Calculated properties

Compound & Space group & Method & Volumetric mass density [g/cm^3] & Formation energy with respect to competing phases [meV per atom] & Cohesive energy per atom [eV/atom] & Electronic density of states at the Fermi level N(EF) [per eV per atom] \\
\hline
MnCu3 & Pm-3m & DFT-r2SCAN & 8.23 & 51 & 3.72 & 0.45 \\
CuAu6Ga2 & P-62m & DFT-r2SCAN & 15.51 & 44 & 3.42 & 0.20 \\